Within PBE, orthorhombic MoFe2B4 (001) (space group Immm, no. 71) (d_slab = 6.3 Å) is found to have a mean nearest-neighbour (NN) spacing of 1.952 angstrom, a film thickness t from the outermost nuclear positions of 4.598 angstrom and a minimum nearest-neighbour distance of 1.799 angstrom.
Within MACE-MPA-0 (machine-learned potential), tetragonal Li4Cd2SnPd (space group P4/mmm, no. 123) is found to have a mean atomic volume of 17.3 Å³/atom.